Computed values

TaW2MoS8 [Cm]; HSE06+D3(BJ); density of electronic states g(E) within roughly 0.4 eV on either side of the Fermi level: 0.174 states/eV per atom
monoclinic ordered PtI0.5BrCl1.5 [Cc, monoclinic]; PBEsol; atomic volume: 26.5 Å³/atom
monoclinic Pt3 Se10 Ti2 [C2/m, monoclinic], atomically thin sheet, number of layers: 1; HSE06+D3(BJ); E_vac − E_CBM: 4.72 eV
Al1 Ir2 Zn1, (110)-cut slab, about 13 Å thick, with cobalt in place of the outermost iridium; PBEsol; magnetic moment: 0.17 μ_B/atom
Hf3ZrS8, Te substituting for S (next to 2 Hf and 1 Zr) in a sheet, 1 in 24; mTASK; E_vac − E_CBM: 4.61 eV
tetragonal Br2 Zn1 (110) [I-42d, tetragonal], t_film = 10.2 Å; HSE12; E_vac − E_CBM: 3.36 eV
RhAuGa3 [C2/m], (110) surface, 13.1 Å film; r²SCAN+D3(BJ); work function φ: 4.59 eV
tetragonal ordered Ba0.5Sr2.5Mg2 [P4/mmm, tetragonal]; r²SCAN+SOC; density of electronic states g(E) within roughly 0.4 eV on either side of the Fermi level: 1.009 states/eV per atom